DFT results

When SiGe (F-43m) with Bi on 3.7% of the Si sites (8.7×10²⁰ cm⁻³) (ordered alloy, periodic array of neutral dopants, at the undoped r2SCAN lattice) is calculated with DFT-r2SCAN (remark: not checked against measurements), the mean normal strain (ε$_{xx}$ + ε$_{yy}$ + ε$_{zz}$)/3 on freeing the cell is 0.468 %, the linear lattice dilation per unit dopant density is 5.39 Å^3 and the theoretical ΔE$_{g}$ from dopant-induced strain only is 0.022 eV.

When polar orthorhombic (Pca21) Hf0.5Zr0.5O2 with Ti on 3.12% of the cation sites (stress-free, one quasi-random Zr16Hf15TiO64 cell, uniform polarization reversal through the tetragonal structure) is calculated with r2SCAN+rVV10 (remark: not checked against measurements), the ΔE$_{sw}$ (switching barrier) is 56.2 meV per formula unit, the end-point energy difference of the switching path (final minus initial) at fixed dopant arrangement is -0.1 meV per formula unit and the P$_{s}$ along c (ΔP/2) is 53.7 μC cm⁻².

When Ga-doped wurtzite Al$_{0.75}$Sc$_{0.25}$N with Ga on 8.33% of cation sites ((0001) monodomain film, in-plane biaxial strain -1%, a single quasi-random Al$_{32}$Sc$_{12}$Ga$_{4}$N$_{48}$ configuration) is calculated with r2SCAN+rVV10 (remark: not checked against measurements), the stiffness tensor element c$_{11}$ is 340 GPa, the stiffness tensor element c$_{12}$ is 157 GPa, the stiffness tensor element c$_{13}$ is 131 GPa, the stiffness tensor element c$_{33}$ is 281 GPa and the stiffness tensor element c$_{44}$ is 96 GPa.

We ran DFT-PBEsol on a 5-atom Mo cluster on a single sheet of h-BN (lowest-energy structure found, unreacted with the surface) (remark: the same calculation in r2SCAN+rVV10 missed its lab check) and found that its island binding energy per atom with respect to well-separated adatoms (> 0 if bound) is 3.65 eV, its ΔE for detaching one adatom to infinite separation on the surface is 4.85 eV, its E/atom above the bulk metal is 3.32 eV, its E$_{b}$ = (E$_{slab}$ + n E$_{atom}$ − E$_{cluster}$/slab)/n is 3.80 eV and its energy required to break up into separate 3- and 2-atom clusters on the surface is 4.94 eV.